Q: What does PBE0-D3(BJ) give for gaseous MoF5(OMe)?
A: The shortest Mo–F bond distance between the central atom and a ligand is 1.836 angstrom, the longest molybdenum-fluorine distance from centre to ligand is 1.853 angstrom, the interatomic distance between the central molybdenum atom and the oxygen atom of the ligand is 1.797 angstrom, the q(Mo) of the central atom, IAO is 2.25 e and the q(Mo) of the central atom from Bader analysis is 3.22 e.